DFT results

compound & system & theory & remark & result \\
\hline
gas-phase dissociation TaCl4(OiPr)⁻ → TaCl3(OiPr) + Cl⁻ & - & ωB97M-V//ωB97X-D3(BJ) & not checked against measurements & dissociation energy at 0 K 2.49 eV \\
clean Ru(0001) & surface Ru atom (bonded to 9 Ru, and to Cl and Ta of the adsorbate; 0.1 Å above the adsorbate-free surface's top heavy atom; one of 2 alike) beside intact adsorbed TaCl5, coverage 0.99 per nm² & RPBE ΔSCF on r²SCAN+rVV10 geometries & its lab check passed, but had no case like this & core-level Ru 3d5/2 binding energy (from the Fermi level, calibrated to one measured line) 279.77 eV; core-level Ru 3d5/2 binding-energy shift (relative to the substrate's own line) -0.23 eV \\